* planar-constrained hexagonal h-Ga0.75Sc0.25N with 2.08% of the cations replaced by Y, relaxed lattice parameters and positions (zero stress), one Ga35Sc12YN48 SQS, no configurational averaging: r²SCAN+rVV10 effective coordination number of Ga 3.9, average bond distance of Ga to its bonded neighbors 1.990 Å, effective coordination number of Sc 4.6, average bond distance of Sc to its bonded neighbors 2.120 Å, effective coordination number of Y 4.7, average bond distance of Y to its bonded neighbors 2.223 Å
* non-crystalline In-Ga oxide of metal composition In:Ga = 1:5, O atom (bonded to 3 In and 1 Ga; 3.05 Å from the defect) at interstitial H (charge -1; as H on metal; nearest metals Ga at 1.6 Å, In at 2.5 Å, Ga at 3.0 Å, Ga at 3.2 Å and Ga at 3.5 Å): LAK on r²SCAN geometries (remark: such values missed their lab check; a learned potential made the glass; usually not the lowest form at this charge) ¹⁷O quadrupole coupling C_Q (eQV_zz/h) 2.23 MHz
* underdense amorphous InGaZnO4 of density 5.53 g/cm³, O atom (bonded to 2 In, 1 Ga and 1 Zn; 3.01 Å from the defect) at an O vacancy holding one H (charge -1; as H on metal; the missing O was bonded to 1 Ga and 3 Zn; nearest metals Zn at 2.0 Å, Ga at 2.2 Å, Zn at 2.5 Å, Zn at 2.5 Å and Zn at 2.7 Å): r2SCAN (remark: such values missed their lab check; a learned potential made the glass; it may ionize in a larger cell; metals trap two of the electrons, and in HSE06 such forms are almost never as stable as charge +1) ¹⁷O quadrupole coupling C_Q (eQV_zz/h) -3.61 MHz, electric-field-gradient (EFG) asymmetry η 0.88
* reaction Ru(Me-amd)2(CO)* → Ru(Me-amd)2* + CO* on Ru/Si-terminated CsCl-type RuSi(110), Me-amd: N,N'-dimethylacetamidinate: r²SCAN+rVV10//rev-vdW-DF2 (remark: the same calculation in rev-vdW-DF2 missed its lab check) activation barrier relative to the adsorbed reactant 1.33 eV
* LaPt2B (space group P6222), r2SCAN structure: r2SCAN a-axis ρ₀λ figure of merit in the constant-mean-free-path approximation 35.7 ×10⁻¹⁶ Ω m², ρλ along the c axis at constant λ 22.1 ×10⁻¹⁶ Ω m², resistivity times electron mean free path (same λ for all states, from the directional mean of the conductivity) 29.6 ×10⁻¹⁶ Ω m²
* one Ru atom coadsorbed with 0.25 monolayer of S on Cu(100): r²SCAN+rVV10 (remark: this method missed its lab check on metal adatoms; functionals disagree on its spin; the added element's arrangement is assumed) adatom adsorption energy, E_ads = E(slab+atom) − E(slab) − E(atom) -4.409 eV
* bare TiN(100), bis(ethylcyclopentadienyl)ruthenium adsorbed on a full inhibitor layer of benzenethiol (bound by PhSH → C6H5S* + ½ H2; 2.8 per nm²), less one molecule per cell,, 1.78 nm² cell: r²SCAN+rVV10 (remark: not checked against measurements; its electronic state is in doubt) non-dissociative adsorption energy (negative if bound) -0.91 eV
* H2S on clean monoclinic HfO2(-111), intact molecule, surface coverage 0.76 nm^-2: RPBE-D3//r²SCAN+rVV10 (remark: not checked against measurements; at best metastable, as a reacted form is lower in r2SCAN+rVV10) adsorption energy E_ads (negative = exothermic) -0.73 eV
* a-SiO2 slab with 4.1 surface OH per nm², Mo(CO)6 adsorbed on a full inhibitor layer of bis(dimethylamino)dimethylsilane (bound by SiMe2(NMe2)2 + H* → SiC4H12N* + C2H7N; 2.1 per nm²), A = 1.45 nm² per cell: ωB97M-V//r²SCAN+rVV10 (remark: not checked against measurements; one patch of a glass that a learned potential made; the slab has a lower form) non-dissociative adsorption energy (negative if bound) -0.61 eV
* a regular O atom near the interface of amorphous Al2O3 on amorphous InGaZn4O7, 0.2 Å into the amorphous Al2O3 from interface 1, total charge +1, reaction: O-H → H on another O, sought towards the channel's middle: r²SCAN + harmonic transition-state theory (remark: one path at one site in one model; the reactants have a lower arrangement; only H's modes are counted; no tunnelling; not checked against measurements) KIE (kH/kD) of the forward reaction at 125 °C 3.8, KIE (kH/kD) of the forward reaction at 400 °C 2.4
* second intermediate in the aqueous cleavage of the Si-O bond of Si(OH)2F-OSi(OH)3 (a cluster model of SiO2) by HF with HCl, 3 further explicit waters, etchant at 1 mol/L, its parts already together, associative path; at this point: adduct: ωB97M-V/SMD//B3LYP-D4 Si-O WBO (bond to leaving group) 0.39, IAO net charge q(Si) of the central atom 1.99 e, leaving-oxygen IAO charge -0.87 e
* substitutional F at the O site in a-InGaZnO with In:Ga:Zn = 10:1:1, site mean, EF set to the CBM, μ values = ½E(F2) and ½E(O2): r2SCAN (remark: a learned potential made the glass; not checked against measurements; the sites that gave a value needn't be typical; some sites trap no further electrons; some of its traps are shallow in r2SCAN, and may ionise in a larger cell) formation energy of the defect in the -1 charge state 0.99 eV
* cubic Ir (space group Fm-3m, No. 225), [100] tensile test under a steady hydrostatic tensile preload of 2 GPa, otherwise free to deform, stress and strain zeroed after preloading: r2SCAN separation of the neighboring iridium atoms pulled apart most under tensile loading to 0% strain 2.723 Å, separation of the neighboring iridium atoms pulled apart most under tensile loading to 1% strain 2.733 Å, separation of the neighboring iridium atoms pulled apart most under tensile loading to 2.5% strain 2.748 Å, separation of the neighboring iridium atoms pulled apart most under tensile loading to 5% strain 2.775 Å, separation of the neighboring iridium atoms pulled apart most under tensile loading to 7.5% strain 2.804 Å, separation of the neighboring iridium atoms pulled apart most under tensile loading to 10% strain 2.833 Å
* reaction RuCp2* → Ru(Cp)* + (Cp)* on Ru(0001): RPBE//rev-vdW-DF2 (remark: this method puts whole depositions too far uphill) reaction energy with each species adsorbed separately -1.83 eV
* SiN(C(CH3)(NCH(CH3)2))(CH(CH3)2) adsorbed on Ni-terminated δ-Ni2Si(100) (axes b < a < c): rev-vdW-DF2 (remark: this method missed its lab check; the surface itself rearranges) formation energy referenced to gas-phase CH4, NH3, SiH4 and H2 4.10 eV
* distorted cubic TaN(100) without adsorbates, F atom (bonded to Mo, and to Ta of the surface; one of 4 alike) of intact adsorbed MoF6, surface coverage 0.65 nm⁻²: RPBE ΔSCF on r²SCAN+rVV10 geometries (remark: its lab check passed, but had no case like this; the thin slab distorts; the surface is metastable, as it has a lower form; the slab is probably too thin, so it may be 0.4 eV off; at best metastable, as a reacted form is lower) F 1s BE (vs. EF, one-point calibration to experiment) 684.78 eV
* alpha-Al2O3 (space group R-3c, No. 167), Cu interstitial defect, charge +3, spin 1, about S6 symmetry, nucleus: Cu with 6 O at 1.92 Å, part of the defect and with the most spin: PBEsol on HSE06 geometries (remark: transition-metal guests' couplings missed their lab check; the orbital term is left out, and may be large) anisotropic part (A∥ − A_iso)/2 of the ⁶³Cu hyperfine interaction -7.91 MHz
* gaseous SiMe3Et⁺, doublet, cation of: ethyltrimethylsilane: ωB97X-D3(BJ) Hirshfeld charge of the silicon atom 0.51 e, Hirshfeld fragment charge per coordinated methyl group 0.03 e, Hirshfeld partial charge on the ethyl (Et) ligand 0.39 e, Hirshfeld spin population on the Si atom 0.18, Hirshfeld fragment spin population per methyl ligand 0.04, Hirshfeld spin population on the ethyl ligand 0.70
* product complex of the gas-phase reaction Hf(CH3O)(MeCp)2(CH3) + Si(NH2)4 → Hf(NHSi(NH2)3)(MeCp)2(CH3) + CH3OH, singlet; second reactant: a molecular model of an amino group; surface modeled: silicon nitride: ωB97X-D3(BJ) ΔS(298 K, 1 bar) relative to separated reactants -179.5 J/(mol K), Hirshfeld group charge Q of the atoms originating from the first reactant 0.10 e
* cubic Al3Sc (space group Pm-3m, No. 221), substrate-free layer, 1.84 nm thick, parallel to the (100) plane, 9 atomic planes, both outermost planes Al, [011] transport at 300 K: RPBE on rescaled r²SCAN geometries (remark: not checked against measurements) ballistic-limit G/W (chemical potential shift Δμ = -0.2 eV) 13.4 G₀/nm, ballistic-limit G/W (chemical potential shift Δμ = -0.1 eV) 12.6 G₀/nm, ballistic-limit G/W (chemical potential shift Δμ = +0.1 eV) 11.1 G₀/nm, ballistic-limit G/W (chemical potential shift Δμ = +0.2 eV) 11.9 G₀/nm
* SrTiO3 in the perovskite structure with 1 H_i and 1 Ti-site Sc per 4 f.u., lowest-energy configuration found, zero stress, space group P1, pseudocubic axes a ≤ b ≤ c, single-domain response at 0 K and constant strain: r²SCAN+rVV10 with PBEsol's Born charges and ε∞ (remark: this method missed its lab check; the cell is polar, so this may be a frozen ferroelectric's response; omits the quantum motion that keeps real SrTiO3 non-polar) ΔD/(ε0 ΔE) along b between E = ±1 MV/cm 108, induced dipole moment per unit volume along b at 1 MV/cm (dielectrically stiffer sense) 9.13 μC/cm2, dielectric energy density at 1 MV/cm applied in the less easily polarised sense of the b axis 3.39 J/cm³, P(1 MV/cm) − P(0) along the softer sense of b 9.75 μC/cm2, b-axis energy storage density (ESD) at 1 MV/cm in the softer sense 3.54 J/cm³
* clean W(110), reaction HfCp(NMe2)3 → Hf(C5H5)(NMe2)2* + NMe2* (HfCp(NMe2)3 = (cyclopentadienyl)tris(dimethylamido)hafnium) at a full inhibitor layer of 1,3-dimethylimidazol-2-ylidene (bound by IMe → C5H7N2* + ½ H2; 3.4 per nm²), A = 1.48 nm² per cell: r²SCAN+rVV10 (remark: not checked against measurements; from a constrained structure, not a true saddle; the inhibitors move aside, over an unknown barrier) transition-state energy relative to the separated reactants 4.82 eV, energy barrier with respect to the adsorbed state 5.66 eV, ETS(inhibited) − ETS(uninhibited), each at its best site 7.79 eV
* gaseous B2H6, name: diborane: ωB97M-V//ωB97X-D3(BJ) (remark: the ion is at best metastable) B 2p component of the MO hosting the attached electron after anion rearrangement 80 %, H 1s component of the MO hosting the attached electron after anion rearrangement 14 %, portion of the attached electron's MO in the rearranged anion not spanned by the occupied free-atom shells 5 %, √⟨r²⟩ for the orbital holding the added electron in the rearranged anion 1.7 Å
* transition state for the gas-phase reaction of Si(CH3)3(OCH3) with Si(OCH3)(OSiH3)3 to give Si(CH3)3(OSi(OSiH3)3) and CH3OCH3, singlet path; second reactant: a molecular model of a methoxy group; surface modeled: silica: ωB97X-D3(BJ) interatomic distance R(Si-O) of the cleaving bond 1.76 Å, Mayer bond order of the breaking Si–O bond 0.72, interatomic distance R(C-O) of the cleaving bond 2.00 Å, Mayer bond order of the breaking C–O bond 0.33, Si-O distance (forming bond) 2.03 Å, MBO(Si···O) for the bond being formed 0.41